1. BaSrTi2O6 [Pm], uniaxially strained by -3% along [100]: rigid-ion Morse (force field) (remark: doubtful) strain energy per atom 5.658 meV atom⁻¹, axial stress under uniaxial loading (tensile positive) -5.003 GPa
2. EuMnO2 [R-3m], -1% (0001) biaxial strain: DFT (PBE) (remark: not the ground state) unit cell dimension a 3.387 Å, lattice constant c 16.21 Å, crystal density 7.389 g/cc, average nearest-neighbour interatomic distance 2.340 Å, shortest O nearest-neighbour distance 2.300 Å, distance from O to its farthest first-shell neighbor 2.459 Å
3. BiGaO3 [I4/mcm], P = 9 GPa: HSE06@PBE computed direct band gap 2.659 eV
4. wurtzite AlAs, +3% (0001) biaxial strain: DFT (PBE) ε⊥ (normal to the (0001) plane) -1.242 %
5. CsKCr4As4 [C2/m], P = 2 GPa: LAK computed band gap 0.00 eV
6. Ti3WSi4 [Pmmm]: PW91 density of electronic states g(E) within roughly 0.2 eV on either side of the Fermi level 0.607 states/eV per atom
7. HfSSe [P3m1], P3m1-type order, 25% pairs of dissimilar atoms: PET-MAD-S 1.6+D3(BJ) (machine-learned potential) V/N 23.7 A^3/atom
8. Ga2AlP3 [I-4m2], uniaxially strained by +1% along [100]: DFT (PBEsol) V/N 20.3 A^3/atom
9. Mg2CdZn3Se6 [P3m1], -0.5% (11-20) biaxial strain: WC V/N 25.0 A^3/atom
10. Sn2BiTaO6 [Pmm2]: DFT (PBEsol) (remark: doubtful) directional harmonic mean hole mass ⟨1/mh*⟩⁻¹ 1.309 m₀
11. SnGeSeTe, atomically thin sheet, uniaxially strained by +1% along a shortest lattice vector: rev-vdW-DF2 transverse in-plane strain ε_trans -0.800 %
12. InGaSe2, atomically thin sheet, in-plane εxx = εyy = +1.5%: PET-MAD-S 1.6+D3(BJ) (machine-learned potential) (remark: without LO-TO splitting) highest phonon wavenumber at q = 0 (without LO–TO splitting) 265 cm-1
13. Ga4TeSe3 [P3m1], +1.5% uniaxial strain along [11-20]: HSE06@PBE (remark: doubtful: the step to a band edge, which was taken from another method's bands, may not hold here) computed band gap 0.61 eV
14. Sc2PBr3 [P4/mmm]: MACE-MPA-0 (machine-learned potential) (remark: without LO-TO splitting) highest phonon wavenumber at q = 0 (without LO–TO splitting) 210 cm-1
15. In4Te2SeS [Cm], ε_biax = -2.25% in the (100) plane, all other strains zero: PET-OMat-S (machine-learned potential) strain energy per atom 6.029 meV atom⁻¹, average in-plane normal stress (+ tensile, − compressive) -1.445 GPa
16. CdIn2Se4 [I-42m]: MACE-MPA-0 (machine-learned potential) V/N 30.6 A^3/atom